Calculated properties

Q: What does r2SCAN give for an H on metal at interstitial H (charge -1) in a-InGaZnO (In:Ga:Zn = 1:4:1) (remark: such values missed their lab check, which had only other elements; a learned potential made the glass; some sites include a lasting rearrangement of the glass; most sites probably have a lower form)?
A: The size of the quadrupole coupling C_Q of ²H (mean over the 8 sites where it's bonded to 1 Ga and 1 Zn) is 0.065 MHz and the size of the quadrupole coupling C_Q of ²H (mean over the 3 sites where it's bonded to 1 In) is 0.052 MHz.

Task: estimate the r2SCAN result for a hydroxyl's H at interstitial H (charge +1) in amorphous In-Ga-Zn oxide (In:Ga:Zn = 3:1:2) (remark: such values missed their lab check, which had only other elements; a learned potential made the glass; some sites aren't minima in HSE06; some sites include a lasting rearrangement of the glass).
Answer: size of the quadrupole coupling C_Q of ²H (mean over 29 sites) 0.241 MHz, size of the quadrupole coupling C_Q of ²H (lowest of 29 sites) 0.105 MHz, size of the quadrupole coupling C_Q of ²H (highest of 29 sites) 0.305 MHz, scatter (1σ) of the size of the quadrupole coupling C_Q of ²H (over 29 sites) 0.048 MHz and size of the quadrupole coupling C_Q of ²H (mean over the 9 sites where its O is bonded to 2 In and 1 Zn) 0.238 MHz